Calculations on the reaction N-H* + Ti(OiPr)4 → N-Ti(OiPr)3* + iPrOH (first ligand exchange) on AlN(10-10) passivated with one NH2 group per top-layer Al and one H atom per top-layer N (0.93 nm² cell) with r2SCAN+rVV10 yield an outward dipole moment change Δμ per cell after the reaction step, relative to the surface before it, excluding any gas-phase product of -0.19 e Å. With HSE06 ΔSCF on r2SCAN geometries, we obtain for an In atom (with a share of the trapped electrons; neighbours O at 2.09, 2.13 and 2.23 Å; nearest metal In at 2.83 Å; 3.17 Å from the defect) at interstitial H (charge -1; as a hydroxyl; nearest metals In at 2.8 Å, In at 2.9 Å, Ga at 2.9 Å, In at 3.0 Å and In at 3.1 Å) in a-InGaO (In:Ga = 2:1) (remark: not checked against measurements; a learned potential made the glass; metals trap two of the electrons, and in HSE06 such forms are almost never as stable as charge +1; includes a lasting rearrangement of the glass; without the cell's charged background, about 0.2 eV higher per unit of positive charge) an In 3d core-level binding energy shift relative to the In average in the defect-free film of -0.51 eV. With HSE06, we obtain for Co on Ga's site in β-Ga2O3 [C2/m] (on the Ga site with 6 O neighbours at a mean 2.00 Å, net spin 2 μB at charge 0 and 3 μB at charge -1, in a metastable form at charge 0) (remark: a lower electronic state was found) a mass-weighted displacement ΔQ between charge states 0 and -1 of 1.91 amu^½ Å and a largest atom displacement on changing charge state, 0/-1 of 0.20 angstrom. With r2SCAN on r2SCAN+rVV10 geometries, we obtain for a C atom (bonded to 3 H and N; one of 2 alike) of intact adsorbed SiMe3(NMe2) on bare Si0.5Ge0.5(100), with buckled dimers (p(2×2)) (coverage 0.82 per nm²) (remark: one random arrangement of the alloy) a ground-state Bader charge of C of 0.22 e, a Bader atomic charge q(C) in the core-hole final state, hole charge counted of -0.84 e and a Bader electron gain ΔN of the adsorbate in response to core ionization (overestimates the transferred charge) of 0.21. With PBEsol on r2SCAN geometries, we obtain for an extra Cu atom in amorphous TiN (relaxed from the largest voids, mean over sites) (remark: the same calculation in r2SCAN missed its lab check; a learned potential made the glass; single hops understate the barrier to diffusion) a lowest barrier for a single hop of 1.28 eV. With r2SCAN+rVV10//rev-vdW-DF2, we obtain for the reaction Ni(CH2CHCH2)(Cp)* → Ni(CH2CHCH2)* + (Cp)* on Al/Ni-terminated NiAl(110) precovered with 2.1 CH3CH(CH2)CH3 per nm² (0.94 nm² cell) (remark: the same calculation in rev-vdW-DF2 missed its lab check on clean surfaces' barriers; DFT didn't follow the whole path) a transition-state energy relative to the adsorbed reactant of 0.93 eV and an apparent activation energy relative to the gas-phase reactant of 0.09 eV. Calculations on hexagonal SiC (silicon carbide) [#186] (wurtzite structure, in tension along [0001], other stresses relaxed) with PBEsol yield a true stress at 1% tensile strain of 5.26 GPa, a true stress at 2.5% tensile strain of 12.8 GPa, a true stress at 5% tensile strain of 24.2 GPa, a true stress at 7.5% tensile strain of 33.8 GPa, a true stress at 10% tensile strain of 41.2 GPa and a true stress at 12.5% tensile strain of 46.2 GPa. Calculations on SiGe oxide etching by acid hydrolysis with H3O⁺(aq) (cluster Ge(OH)F2-OSiH3, Ge-O bond broken) (3 further explicit waters, etchant at 1 mol/L, associative path) with ωB97M-V/SMD//B3LYP-D4 (remark: this method missed its lab check; the change with temperature is unreliable; probably too high, as the hydronium must stay beside the bond) yield a ΔG‡ at 80 °C (maximum rise in G from the reactants or any prior minimum) of 62.6 kJ/mol, a per-bond log10 TST rate (rate in s⁻¹) for 1 M etchant at T = 80 °C of 3.6, a ΔG‡ at 160 °C (maximum rise in G from the reactants or any prior minimum) of 79.5 kJ/mol and a per-bond log10 TST rate (rate in s⁻¹) for 1 M etchant at T = 160 °C of 3.4.